| Crystal | System | Functional | Remark | avg. NN bond length at the Ti atom [angstrom] | Minimum nearest-neighbor bond length d_min of Ti [angstrom] | Longest Ti nearest-neighbor bond length [angstrom] | Ti off-center displacement [angstrom] | Total moment μ_tot per dopant [μ_B] | Mean NN distance dNN of the replaced atom (undoped host) [angstrom] |
|---|---|---|---|---|---|---|---|---|---|
| Zn2SnO4 (P4122) with Ti on 12.5% of the Zn sites (3.1×10²¹ cm⁻³) | periodic array of neutral dopants, site beside 6 O, at the undoped r2SCAN lattice, site symmetry 2 | r2SCAN | not checked against measurements | 2.066 | 2.023 | 2.144 | 0.03 | 1.05 | 2.123 |